{"compound": "MgO", "system": "(001) slab, 12.6-Å-thick slab", "method": "PBE0@PBE", "calculated smallest direct gap [eV]": 5.928, "measured": "bulk MgO (Fm-3m): band gap 7.7 eV (approximate)"}
{"compound": "Fe2CoNi2", "space_group": "I4/mmm", "system": "Ni-site Ga, sublattice concentration 1/10", "method": "PET-OMat-S (machine-learned potential)", "substitution energy [eV]": -0.70}
{"compound": "AlTaO4", "space_group": "C2/m", "method": "LAK", "calculated band gap [eV]": 4.77}
{"compound": "PtSeTe", "space_group": "P3m1", "system": "(11-20) slab, 7.9-Å-thick slab", "method": "GGA-PBEsol", "remark": "doubtful: it includes the strain energy of another functional's geometry", "surface energy [J/m2]": 0.96}
{"compound": "Ca6AuMg", "space_group": "C2/m", "method": "PET-OMAD-S (machine-learned potential)", "formation energy [eV/atom]": -0.16}
{"compound": "AgIn", "space_group": "C2/m", "system": "(100) slab, 9.6-Å-thick slab", "method": "r²SCAN", "remark": "doubtful: the k-mesh, or the interpolation on it, may be too coarse", "work function [eV]": 4.16}
{"compound": "Mg2ZnO3", "space_group": "P2_1/m", "system": "(100) slab, 10.2-Å-thick slab", "method": "PBEsol+D3(BJ)", "work function [eV]": 5.29}
{"compound": "YScInN3", "space_group": "I4mm", "method": "PET-MAD-S 1.6 (machine-learned potential)", "shear modulus (Hill average) [GPa]": 111.6, "Young's modulus (Hill average) [GPa]": 276.5, "elastic constant C11 [GPa]": 344.0, "elastic constant C12 [GPa]": 72.16, "elastic constant C13 [GPa]": 120.3, "elastic constant C33 [GPa]": 272.2}